First-principles data

Formula; Symmetry; System; Method; Remark; Highest Γ-point phonon frequency [cm⁻¹]
YNi2Zn; R-3m; -; PBEsol; without LO-TO splitting; 272
CsRbAg2S2; P4mm; -; PBEsol+D4; without LO-TO splitting; 230
HfIrSn; F-43m; -; PBEsol; without LO-TO splitting; 159
YPdP; P63/mmc; +1% biaxial strain in the (0001) plane; HSE06; without LO-TO splitting; 290